Computed values

With r2SCAN meta-GGA, we obtain for F at the fcc Rh Σ7 (321)[-111] symmetric tilt GB (substituting for Rh 1.8 Å from the boundary plane, one solute atom per 0.81 nm²) (remark: this method missed its lab check) an E_seg relative to a substitutional site in bulk Rh (negative if bound) of -1.00 eV.